WMo3N4 (space group P6_3mc) by AM05 -> energy of formation -0.69 eV per atom
Sr4MnVO8 (space group Cmmm) by PBE+U -> energy of formation -2.88 eV per atom
InVO4 (indium vanadate) (space group Cmmm) by LAK (remark: doubtful: it includes the strain energy of another functional's geometry) -> energy of formation -2.24 eV per atom
Ru2PtIrSi4 (space group Pm) by DFT-PBE -> energy of formation -0.66 eV per atom
V2Se2Te, sheet by MACE-MPA-0 (machine-learned potential) -> energy of formation -0.46 eV per atom
4H-SiC (space group P63mc), started as P63mc (form 1) by DFT-r2SCAN -> energy of formation -0.36 eV per atom [measured: formation enthalpy = -66.6 kJ/mol (4H)]
ThHg2 (space group P6_3/mmc) by DFT-r2SCAN -> energy of formation -0.37 eV per atom
Ba2ZrSnO6 (space group P4/mmm) by DFT-PBE -> energy of formation -2.74 eV per atom
LiSbS2 (space group I4_1/amd) by MACE-MPA-0 (machine-learned potential) -> energy of formation -0.67 eV per atom
RuSi2 (space group Fm-3m) by DFT-PBEsol -> energy of formation -0.30 eV per atom [measured: RuSi2 (phase not stated): formation enthalpy = -16 kcal/mol (298 K)]
elpasolite Cs2LiLaBr6 (space group Fm-3m) by MACE-MPA-0+D3(BJ) (machine-learned potential) -> energy of formation -2.16 eV per atom
AuGaSeTe (space group P-6m2) by DFT (LDA) (remark: doubtful: it includes the strain energy of another functional's geometry) -> energy of formation 0.08 eV per atom